Simulation summary

monoclinic Fe5O8 in C2/m, (1 1 0)-oriented surface, 9.5 Å film by HISS -> highest spin moment of any atom 4.213 μB
orthorhombic Ba2SeTe in Pmmn, (0 1 0)-oriented surface, 10.2 Å film by HSE06 -> electron affinity 2.17 eV
YHBrI, neutral Y vacancy in a sheet, 36-atom cell by vdW-DF2 (remark: doubtful: differences from other cells or methods may come from unequal k-meshes, smearings or other settings) -> highest spin moment of any atom 0.202 μB
hexagonal Ag2Ba2AsSb in P-6m2, (11-20)-oriented surface, 7.0 Å film by HSE06 -> electron affinity 3.34 eV